Calculated properties

* TiN(111), with a full layer of NH in the places of the next N, surface N atom (bonded to H and 3 Ti, and to B of the adsorbate; donating 2 H bonds to N; 0.2 Å above the adsorbate-free surface's top heavy atom) beside intact adsorbed BF3, coverage 1.08 per nm²: r2SCAN+rVV10 (remark: an idealized termination) N–H bond length 1.04 angstrom, shortest N–Ti bond 2.16 angstrom, longest N–Ti bond length 2.20 angstrom, N(surface)-B(adsorbate) bond distance 1.59 angstrom, minimum hydrogen–acceptor distance in hydrogen bonds donated to nitrogen 2.12 angstrom
* amorphous Si2N2O with 1.7 NH2, 3.4 OH and 3.4 NH per nm², surface N atom (bonded to 2 H and Si, and to Hf of the adsorbate; donating an H bond to O; 0.5 Å below the adsorbate-free surface's top heavy atom; one of 2 alike) beside intact adsorbed HfF4, coverage 0.85 per nm²: r2SCAN+rVV10 (remark: one small patch, and a learned potential made the glass; the surface is metastable, as it has a lower form) N–H bond length 1.02 angstrom, N–Si bond length 1.74 angstrom, N(surface)-Hf(adsorbate) bond distance 2.41 angstrom, r(H···O) as hydrogen-bond donor 2.28 angstrom
* β-Si3N4 (0001) facet functionalized with NH2 at 6.0/nm² and NH at 6.0/nm², surface N atom (bonded to H and Si, and to Zr of the adsorbate; accepting an H bond from N, donating an H bond to N; 0.1 Å above the adsorbate-free surface's top heavy atom) beside the adsorbed product of the step N-H* + Zr(NEtMe)4 → N-Zr(NEtMe)3* + HNEtMe, adsorbed at an areal density of 0.67/nm²: r2SCAN+rVV10 (remark: the product may have lower forms) N–H bond length 1.01 angstrom, N–Si bond length 1.71 angstrom, N(surface)-Zr(adsorbate) bond distance 2.13 angstrom, H···A contact length of the accepted hydrogen bond (D = N) 2.25 angstrom, r(H···N) as hydrogen-bond donor 2.33 angstrom
* NH2/H-terminated GaN(10-10) (one NH2 on each top-layer Ga, one H on each top-layer N), N atom (in H3N2; bonded to H and N, and to Ga of the surface; accepting an H bond from N) of the adsorbed product of the step NH2* + N2H4 → NHNH2* + NH3, adsorbed at an areal density of 1.01/nm²: r2SCAN+rVV10 (remark: the product may have lower forms) N–H bond length 1.02 angstrom, d(N–N) 1.44 angstrom, d(N–Ga_surf) 1.89 angstrom, H···A contact length of the accepted hydrogen bond (D = N) 2.13 angstrom, perpendicular height above the outermost heavy atom of the adsorbate-free substrate 0.1 angstrom